First-principles data

1. amorphous In-Ga-Zn-O (In:Ga:Zn = 5:1:6), 36 Zn atoms, quenched structure 5, no defects: r²SCAN (remark: not checked against measurements; a learned potential made the glass) initial-state contribution to the zinc 1s binding-energy shift, averaged over the 3 atoms bonded to 3 O and referenced to the average of all zinc atoms 0.57 eV, initial-state contribution to the zinc 1s binding-energy shift, averaged over the 22 atoms bonded to 4 O and referenced to the average of all zinc atoms -0.01 eV, initial-state contribution to the zinc 1s binding-energy shift, averaged over the 11 atoms bonded to 5 O and referenced to the average of all zinc atoms -0.13 eV